the gas-phase protolysis Ni(EtCp)2 + HI → Ni(EtCp)I + EtCpH (EtCpH: 1-ethylcyclopentadiene) was studied in ωB97X-D3(BJ), where its Ni-C distance (reacting bond in the first reactant) equals 2.18 Å, its Ni-C Mayer bond order (reacting bond in the first reactant) equals 1.85, its Hirshfeld charge on the Ni in the first reactant equals 0.22 e, its H-I distance (reacting bond in the second reactant) equals 1.61 Å and its H-I Mayer bond order (reacting bond in the second reactant) equals 0.99.

Within r²SCAN on r²SCAN+rVV10 geometries, intact adsorbed H2S on HfO₂(001) (monoclinic, aminated, 3.8 bridging NH₂ + 3.8 bridging OH per nm²) (coverage 0.95 per nm²) (remark: the surface is metastable, as it has a lower form) is found to have a shift of the vacuum level by the adsorbate (relative to the adsorbate-free surface) of -0.05 eV.

Co on the Hf site in hafnon (HfSiO₄) (charge 0, spin 5/2, about Cs symmetry, nucleus: O with 1 Si at 1.66 Å and 1 Hf at 2.15 Å, 2.78 Å from the atom with the most spin) was studied in hybrid DFT (HSE06), where its net p spin on the atom (in its PAW sphere) equals 0.612 electrons.

Within DFT (PBEsol), Mg_4 cluster on the bare (0001) surface of θ-TaN with Ta as the outermost layer (lowest form found, unreacted with the surface) (remark: the same calculation in r2SCAN+rVV10 missed its lab check) is found to have a binding energy per atom against isolated adatoms (positive if bound) of -0.08 eV, an energy to detach one atom as an isolated adatom of -0.11 eV, an energy per atom relative to the bulk metal of -0.61 eV, a binding energy per atom against free atoms (positive if bound) of 2.33 eV and an energy to split into adsorbed clusters of 2 and 2 atoms of -0.05 eV.

the Pt(111)/Pca2_1-Hf₀.₅Zr₀.₅O₂(111)/Pt(111) junction in short circuit (6 cation planes thick, ordered alloy, fcc Pt strained to fit the film, abrupt single-domain model, polarization counted from cubic fluorite, with 1/2 O removed for each outermost cation at its top interface) was studied in TASK on r²SCAN+rVV10 geometries (remark: not checked against measurements; an electrode reconstructed; such voltages were far off in lab checks, mostly with the wrong sign), where its built-in voltage (top electron barrier minus bottom, at zero displacement field) equals -0.29 V.

Within PBEsol on r²SCAN geometries, Pt on the W site in W₂C in P-31m, #162 (rich limits set by the pure elements or spontaneous vacancies, ignoring other compounds) (remark: not checked against measurements) is found to have a solution energy (W-rich, Pt from bulk Pt) of 1.44 eV and a solution energy (C-rich, Pt from bulk Pt) of 1.34 eV.

Within DFT (r2SCAN), Rh in Fm-3m, #225 (in shear on (001) along [110], other stresses relaxed) is found to have a distance between the Rh-Rh neighbours that the load stretches most (at 0% shear strain) of 2.687 Å, a distance between the Rh-Rh neighbours that the load stretches most (at 1.4% shear strain) of 2.701 Å, a distance between the Rh-Rh neighbours that the load stretches most (at 3.5% shear strain) of 2.723 Å, a distance between the Rh-Rh neighbours that the load stretches most (at 7% shear strain) of 2.764 Å and a distance between the Rh-Rh neighbours that the load stretches most (at 10.5% shear strain) of 2.810 Å.

The recoil ejection of InBr from the surface of surface of amorphous InGaZnO₄, initially bare, where 3.4 O per nm² are each replaced by 2 Br (kick along the outward normal to the group InBr as a whole, which has 3 In-O and 2 In-Br bonds to the surface and whose In lies 1.86 Å below the highest atom, 1.16 nm² cell at 0 K, one trajectory after a recoil of 8.879 eV) was studied in r²SCAN molecular dynamics (remark: a learned potential made the glass), where its angle of its flight from the normal (as the InBr2 comes clear) equals 44 degrees, its kinetic energy of its lateral motion (as the InBr2 comes clear) equals 0.52 eV, its kinetic energy of its rotation and vibration (as the InBr2 comes clear) equals 0.25 eV, its kinetic energy of the slab (as the InBr2 comes clear) equals 1.51 eV and its largest displacement in the slab (as the InBr2 comes clear) equals 1.20 Å.

The reaction Ga(CF3COO)* + Cl* + CF3COOH(g) → Ga(CF3COO)2* + HCl(g) at a top Ga atom (originally bonded to 3 N and 2 Cl) on GaN(0001) with three Cl for every four top Ga atoms (1.05 nm² cell) was studied in ωB97M-V//r²SCAN+rVV10 (remark: not checked against measurements; a state may be metastable; the polar slab has an unscreened field), where its reaction energy of the ligand's uptake equals 3.52 eV.

Zn on C's site in C in Fd-3m (neutral, 2 unpaired electrons) was studied in DFT (r2SCAN) (remark: rough, as its spin state depends on the k-points), where its distance from Zn to C (the nearest C) equals 1.76 Å, its stretching force constant between Zn and C (the nearest C) equals 26.9 eV/Å², its distance from Zn to C (the 2nd to 4th nearest C) equals 1.82 Å and its stretching force constant between Zn and C (the 2nd to 4th nearest C) equals 14.7 eV/Å².

Within vdW-DF2, hexafluoro-1,3-butadiene adsorbed on clean Cu(100) (coverage 0.99 per nm², intact) is found to have a shortest bond from adsorbate C to surface Cu of 2.05 Å.

Within HSE06 on r²SCAN geometries, an O atom (bonded to 2 In and 2 Zn; 2.92 Å from the defect) at an O vacancy holding one H (charge +1; as H on metal; the missing O was bonded to 1 In and 3 Zn; nearest metals Zn at 1.7 Å, In at 1.9 Å, Zn at 2.2 Å, Zn at 2.7 Å and In at 3.3 Å) in amorphous In-Zn mixed oxide with a molar In-to-Zn ratio of 1:2 (remark: such values missed their lab check; a learned potential made the glass) is found to have a quadrupole coupling C_Q of ¹⁷O of 1.64 MHz.

The recoil ejection of InF from the surface of fluorinated bixbyite In2O3(111), with 10.1 F per nm² (kick along the outward normal to the group InF as a whole with ligands that it shared with its neighbours, which has 2 In-O, 3 In-F and 1 F-In bonds to the surface and whose In lies 1.32 Å below the highest atom, 1.78 nm² cell at 0 K, one trajectory after a recoil of 11.77 eV, the departing fragment being the kicked atoms with any ligands that hung on them, less any that have broken away) was studied in r²SCAN molecular dynamics, where its greatest force pulling the departing fragment back equals 3.66 eV/Å and its rise of the departing fragment at the greatest force equals 0.57 Å.

Within DFT (r2SCAN), a Ga atom (bonded to 4 O; to 5 O without the defect; 2.13 Å from the defect) at an O vacancy (charge +2; the missing O was bonded to 3 Ga; nearest metals Ga at 2.0 Å, Ga at 2.1 Å, Ga at 2.2 Å, In at 3.2 Å and Ga at 3.7 Å) in amorphous In-Ga mixed oxide with a molar In-to-Ga ratio of 1:2 (remark: not checked against measurements; a learned potential made the glass; includes a lasting rearrangement of the glass; without the cell's charged background, about 0.2 eV higher per unit of positive charge; with the core hole its sign may differ) is found to have an initial-state Ga 1s binding-energy shift (relative to its element's mean in the defect-free film) of 0.47 eV and an initial-state Ga 1s binding-energy shift (relative to the same atom without the defect) of 0.60 eV.

Within PBEsol + non-self-consistent spin-orbit coupling on rescaled r²SCAN geometries, a free-standing [110] nanowire (d = 0.77 nm) of Ru₂Al₃ in I4/mmm, #139 (15 atoms per repeat, as Al9Ru6, 300 K, current along the wire) (remark: not checked against measurements) is found to have a ballistic conductance (Fermi level shifted by -0.2 eV) of 4.96 G₀, a ballistic conductance (Fermi level shifted by -0.1 eV) of 4.90 G₀, a ballistic conductance (Fermi level shifted by +0.1 eV) of 4.17 G₀ and a ballistic conductance (Fermi level shifted by +0.2 eV) of 4.06 G₀.

a w-Al₀.₆₇Sc₀.₃₃N(0001) capacitor (Mo(110) electrodes, shorted, V = 0) (8 cation planes thick, ordered alloy with zigzag chains of the rarer cation, bcc Mo strained to fit the film, abrupt single-domain model, with 1 N removed and 1 O added for each outermost cation at its top interface, polarized toward the top interface) was studied in r²SCAN+rVV10 (remark: not checked against measurements), where its out-of-plane zero-field polarization of the structure in the film's middle (counted from the layered hexagonal structure) equals 105.0 μC/cm², its electric displacement field in the film's middle equals 105.1 μC/cm², its out-of-plane strain in the film's middle (relative to the bulk at the same in-plane lattice) equals 0.0 % and its mean out-of-plane polar cation-anion offset in the bulk equals 0.50 Å.

gaseous GaCpMe2⁻ (doublet, anion of: (cyclopentadienyl)dimethylgallium) was studied in ωB97X-D3(BJ), where its Hirshfeld charge on the Ga atom equals 0.15 e, its Hirshfeld charge on the cyclopentadienyl ligand equals -0.56 e, its least positive Hirshfeld charge on one methyl ligand equals -0.31 e, its most positive Hirshfeld charge on one methyl ligand equals -0.29 e, its Hirshfeld spin population on the Ga atom equals 0.68 and its Hirshfeld spin population on the cyclopentadienyl ligand equals 0.12.

thermal ALD of CuAl2 on Al/Cu-terminated θ-CuAl2(101) from Cu(dmap)2, then Al(C2H5)3 (doses: 10 Pa for 2 s then 100 Pa for 10 s, with 5 s purges, dmap: 1-dimethylamino-2-propoxide) was studied in a mean-field microkinetic model on optB88-vdW//rev-vdW-DF2 (worse than guessing on published processes) (remark: this model missed its lab check; the precursor already loosens a ligand as it lands; the model has no sink for the precursor's carbon, so any that stays limits growth; saturation is unsure, as dense layers rebuild the surface; no growth of CuAl2, with solid Al2O3 favoured; that may be false, as this functional puts deposition too far uphill; the co-reactant alone keeps depositing its own metal; a gap in growth may be false, as a full layer can jam in the model), where its net Al growth per cycle (400 °C) equals 0.018 atoms/nm² and its net Cu growth per cycle (400 °C) equals 0.051 atoms/nm².

Vacancy-mediated migration of Co in MoSi₂ in I4/mmm, #139 (on Si's site, paired with a vacancy of Si) was studied in DFT (r2SCAN) (remark: not checked against measurements; an upper bound; activation energies built on it missed their lab check), where its migration barrier (within the (001) plane) equals 0.57 eV and its upper bound on the migration barrier (in all three dimensions) equals 2.12 eV.

One impact of a neutral 25 eV Ar atom on Si(100)-(2×1), with one Cl on each dimer atom, after 3.4 exchanges per nm² of Cl for F (incident along the normal, aimed at a point 0.1 Å from the highest Si atom, on a line that passes 0.58 Å from F 1.5 Å above the top and 0.10 Å from Si at the top, slab at 0 K) was studied in r²SCAN molecular dynamics (remark: one trajectory, not a mean), where its greatest recoil energy of any of the slab's F atoms equals 14.55 eV.

A surface Zn atom (bonded to 3 O, and to Cl of the adsorbate; 1.5 Å below the adsorbate-free surface's top heavy atom) beside intact adsorbed SiH2Cl2 on hydroxylated wurtzite ZnO(0001) with a bridging OH density of 5.6 × 10¹⁴ cm⁻² (coverage 0.92 per nm²) was studied in r²SCAN+rVV10 (remark: the slab has an unscreened polarization field; at best metastable, as a reacted form is lower; a bond of the surface opens), where its shortest bond length Zn-O equals 1.92 Å, its longest bond length Zn-O equals 1.93 Å and its bond length Zn-Cl (to the adsorbate) equals 2.46 Å.

The reaction Hf(HCOO)3* + F* → Hf vacancy + HfF(HCOO)3(g) at a top Hf atom (originally bonded to 6 F; already out on the surface, 6.3 Å from its lattice site) on fluorinated m-HfO₂(-111) with 18.3 F/nm² (in a rebuilt form of the surface, 1.31 nm² cell) was studied in r²SCAN+rVV10 (remark: not checked against measurements; includes a rearrangement of the surface; the surface has many rebuilt forms, and lower ones may exist; the surface is metastable, as it has a lower form), where its desorption energy of the etch product equals 3.83 eV.

RuO4 adsorbed on Ru/Si-terminated CsCl-type RuSi(110) precovered with 14.4 Si per nm² (0.97 nm² cell) was studied in rev-vdW-DF2 (remark: the surface itself rearranges; the layer rearranges into a higher form than its reference, and a lower one may exist; it may split as it lands), where its shortest bond from adsorbate Ru to surface Si equals 2.22 Å, its shortest bond from adsorbate O to surface Si equals 1.62 Å and its longest Ru-O bond length within the adsorbate equals 2.39 Å.

Within DFT (PBEsol), a rutile TiO₂ supercell (12 formula units) with 2 Zn and 4 Ta substituting for Ti atoms (lowest arrangement found, stress-free, space group Cmmm) (remark: not checked against measurements) is found to have a lowest zone-center optical phonon (36-atom cell, no LO-TO splitting) of 31 cm-1 and a highest zone-center optical phonon (36-atom cell, no LO-TO splitting) of 855 cm-1.

Ru interstitial in a-MgAl₂O₄ (charge 0, mean over cells) was studied in r²SCAN+rVV10 on r²SCAN geometries (remark: not checked against measurements; a learned potential made the glass; an electronic state is unsure), where its barrier to migrate 10 Å from its lowest site equals 3.07 eV.

Within r²SCAN+rVV10, an N atom (bonded to C and N, and to Ti of the surface) of intact adsorbed 1,2,4-triazole on hydroxylated anatase TiO₂(001) surface (4.7 terminal OH/nm²) (coverage 0.78 per nm²) (remark: the real surface's full reconstruction is left out) is found to have a bond length N-C of 1.33 Å, a bond length N-N of 1.35 Å, a bond length N-Ti (to the surface) of 2.22 Å and a height above the adsorbate-free surface's top heavy atom of 0.6 Å.

Within PBEsol ΔSCF on r²SCAN+rVV10 geometries, a surface Pt atom (bonded to 9 Pt, and to Si of the adsorbate; 0.1 Å above the adsorbate-free surface's top heavy atom) beside the adsorbed product of the step SiH4 → SiH3* + H* on clean Pt(111) (coverage 0.94 per nm²) (remark: its lab check passed, but had no case like this; the program warned about the relaxation's electronic state; the product may have lower forms) is found to have a core-level Pt 4f7/2 binding energy (from the Fermi level, calibrated to one measured line) of 71.37 eV and a core-level Pt 4f7/2 binding-energy shift (relative to the substrate's own line) of 0.30 eV.

an adlayer of MoCp on Si-terminated Mo5Si3(110) (1.68 nm² cell) was studied in rev-vdW-DF2 (remark: not checked against measurements; at best metastable in rev-vdW-DF2; a forced packing, past saturation), where its mean formation energy per adsorbate (5.4 per nm², against Mo(s), CH4(g) and H2(g)) equals 5.77 eV.

Within HISS, Ni on the In site in zinc-blende InP (net spin 3 μB at charge 0 and 2 μB at charge -1) (remark: a lower electronic state was found; such values missed their lab check) is found to have a vertical emission energy if radiative (electron capture at charge 0) of 1.51 eV and a vertical photoionization energy (hole release from charge 0) of 0.22 eV.

Co on Ti's site in tetragonal SrTiO3 in I4/mcm (charge 0, spin 1/2, about C1 symmetry, nucleus: Co with 6 O at 1.82 to 1.95 Å, part of the defect and with the most spin) was studied in hybrid DFT (HSE06) (remark: some of the distortion may be the host's own), where its net spin on the atom (in its Voronoi cell) equals 1.015 electrons, its net s spin on the atom (in its PAW sphere) equals 0.005 electrons, its net p spin on the atom (in its PAW sphere) equals 0.011 electrons and its net d spin on the atom (in its PAW sphere) equals 0.992 electrons.

CH₃OH adsorbed on a (110) molybdenum surface already carrying 2.3 ethylcyclopentadienyl ligands per square nanometer (1.75 nm² cell) was studied in r²SCAN+rVV10//rev-vdW-DF2 (remark: the same calculation in rev-vdW-DF2 missed its lab check on clean surfaces; the clean surface's cell may differ in width; it binds differently on the clean surface), where its change in adsorption energy from the clean surface (positive if weaker) equals 0.43 eV.

An In atom (bonded to 6 O; 2.85 Å from the defect) at interstitial H (charge +1; as a hydroxyl; nearest metals In at 2.6 Å, In at 2.7 Å, In at 2.8 Å, In at 2.9 Å and Ga at 3.1 Å) in amorphous In-Ga-Zn oxide (In:Ga:Zn = 4:2:3) was studied in DFT (r2SCAN) (remark: not checked against measurements; a learned potential made the glass; without the cell's charged background, about 0.2 eV higher per unit of positive charge; with the core hole its sign may differ), where its initial-state In 1s binding-energy shift (relative to its element's mean in the defect-free film) equals 0.13 eV and its initial-state In 1s binding-energy shift (relative to the same atom without the defect) equals 0.30 eV.